formula & space group & system & functional & remark & result \\
\hline
Zn$_3$Ag$_3$Mg & - & (0001) slab, thickness: approx. 9 Å, indexing: ordered cell, substitution: Au for outermost Ag & HSE06 & - & density of states within about 0.2 eV of the Fermi energy 0.324 states/eV per atom \\
SnIn$_2$Pd$_2$RhY$_3$(010) slab & Amm2, orthorhombic & 19.7 Å thick layer & r2SCAN & doubtful & density of states within about 0.2 eV of the Fermi energy 0.635 states/eV per atom \\
SrS3 & Aea2 & (100) surface, 10.1 Å film & rSCAN & - & VBM depth below vacuum 4.7 eV \\
NbP$_2$(110) slab & C2/m, monoclinic & 6.0 Å thick layer & HSE03 & - & work function φ 5.0 eV \\
Sc$_6$AsS$_5$(010) slab & C2/m, monoclinic & 5.5 Å thick layer & r2SCAN & - & surface energy 1.1 J m⁻² \\
CrNb(110) slab & Pm$\bar{3}$m, cubic & 4.3 Å thick layer & r2SCAN & - & average nearest-neighbor distance ⟨d$_{NN}$⟩ 2.590 Å; slab thickness d between the centres of the outermost atoms 2.327 Å; separation of the closest pair of atoms 2.590 Å \\
Al$_4$GaInAs$_6$ & Pm, monoclinic & Ga$_\text{As}^{×}$ center (site 5 of 6), calculated in a cell of 24 atoms & r2SCAN+D4 & doubtful & total spin magnetic moment of the cell 0.222 μB; max. atomic spin moment m$_s$ 0.034 μB \\
Se$_3$S$_5$ & P1, triclinic & - & PBEsol+D3(BJ) & - & atomic volume 23 Å³ per atom \\
Cs3K2AgSb2 & C2/m & - & HSE06 & - & unit cell dimension a 10.91 Å; b-axis lattice constant 6.300 Å; length of lattice vector c 10.56 Å; mass per unit volume 4.038 g/cm³; average nearest-neighbor distance ⟨d$_{NN}$⟩ 3.364 Å; avg. distance from Ag to its 2 NNs 2.704 Å \\
Fe5Si & P-3m1 & - & MACE-MPA-0 (machine-learned potential) & - & lowest zone-center optical phonon frequency (negative if imaginary) 173.3 cm-1 \\
(100) Ag2NaAsO4 surface & I-42m, tetragonal & film thickness 9.9 Å & r2SCAN & - & surface energy 0.7 J m⁻² \\
Sr2VPO7 & Cm & Na substituting for Sr, 1 in 6 & PBEsol & - & substitutional energy 5.2 eV \\
GaY$_8$Te$_4$S$_3$ & R$\bar{3}$m, rhombohedral & - & LDA & - & density of states within about 0.4 eV of the Fermi energy 0.391 states/eV per atom \\
Sb$_2$S$_2$Se & R3m, rhombohedral & As$_\text{Se}$ center, 1 in every 7 substituted & r2SCAN & doubtful: it includes the strain energy of another functional's geometry & substitutional energy 0.9 eV \\
Ga$_2$AuPt$_2$(100) slab & P4/mbm, tetragonal & 14.8 Å thick layer & r2SCAN & - & work function φ 4.9 eV \\
Nb$_2$Ta$_3$ & I4/mmm, tetragonal & Vac$_\text{Nb}^{×}$ center, supercell of 25 atoms, under niobium-rich conditions & GAM & doubtful: it includes the strain energy of another functional's geometry & formation enthalpy 4.7 eV \\